{"compound": "Mg4PdAu2", "space_group": "R-3m", "method": "PET-OMAD-S (machine-learned potential)", "remark": "without LO-TO splitting", "highest-frequency Γ mode without LO–TO splitting [1/cm]": 280}